O vacancy near the amorphous Al2O3/amorphous In3GaZn2O8 interface, d = 3.3 Å from interface 1 into a-Al2O3, local coordination 4 × Al by r²SCAN (remark: one site in one model; shallow levels aren't counted; a lower structure may be missing) => lowest-formation-energy charge state across the whole amorphous In3GaZn2O8 band gap 2 e
Sn_In with added H near the a-HfO2/a-In3GaZn2O8 interface, at a depth of 6.6 Å in amorphous In3GaZn2O8 from interface 1 by r²SCAN (remark: one site in one model; shallow levels aren't counted) => lowest-formation-energy charge state across the whole amorphous In3GaZn2O8 band gap 2 e